r2SCAN+rVV10 gives a surface Ta atom (bonded to 5 N and H, and to C of the adsorbate; 0.7 Å below the adsorbate-free surface's top heavy atom; one of 2 alike) beside intact adsorbed InMe3 on clean, distorted cubic TaN(100) surface (coverage 0.65 × 10¹⁴ cm⁻²) (remark: the thin slab distorts; the surface is metastable, as it has a lower form; at best metastable, as a reacted form is lower) a smallest bond length d(Ta–N) of 2.18 Å, a Ta-N bond length (max) of 2.35 Å, a Ta-H bond distance of 2.27 Å and a Ta–C bond length to the adsorbate of 2.67 Å.